Simulation summary

Compound; Case; Method; Remark; Nuclear quadrupole coupling constant C_Q of ⁷¹Ga [MHz]
amorphous InGaZnO4; Ga atom (bonded to 5 O at 1.89 to 2.13 Å), defect-free, quenched sample 5; HSE06 on r2SCAN geometries; "such values missed their lab check; a learned potential made the glass"; -20.5